When C in an interstitial position in Ta4N5 (I4/m, #87) (CH4/H2 atmosphere at 1 bar per gas, in the absence of compound formation) is calculated with RPBE on rescaled r2SCAN geometries (remark: not checked against measurements), the log10 of the solubility in C atoms per host atom (100 °C) is -53.3, the log10 of the solubility in C atoms per host atom (400 °C) is -27.6 and the log10 of the solubility in C atoms per host atom (800 °C) is -15.5.